Calculated properties

Formula, Space group, Method, Remark, Formation energy [eV per atom]
C2NbSc, No. 166, PET-OMat-S (machine-learned potential), -, -0.62
Mg4SnTe5, Immm, PBEsol, -, -0.71
Pb2SSeSn2Te2, No. 10, LDA, -, -0.38
Al3B2GaP6, No. 156, r2SCAN, -, -0.39
As2CsKMg2, No. 99, PBEsol+D3, -, -0.79
AsBaRh2, No. 166, r²SCAN+rVV10, -, -0.63
Ba2SrPbTeS3, Pm, PET-MAD-S 1.6 (machine-learned potential), -, -1.92
CsF6HHf, No. 1, WC, doubtful: it includes the strain energy of another functional's geometry, -3.10
BeCd2MgSe3Te, No. 8, r²SCAN-L, -, -0.80
KNbS2, No. 194, PBEsol, -, -1.28
Ga2Ge2La, No. 164, MACE-MPA-0 (machine-learned potential), -, -0.45
Fe2Bi2O7, C2/m, PBEsol, -, -1.04
Sc2Co3Ir3B4, Cmmm, PET-OMat-S (machine-learned potential), -, -0.57
ordered W0.5Mo0.5O3, No. 160, PBEsol, -, -2.08
In2N5Sc2Y, No. 44, PBEsol, -, -1.09
AlC2MgMo4, No. 187, PBEsol, -, -0.12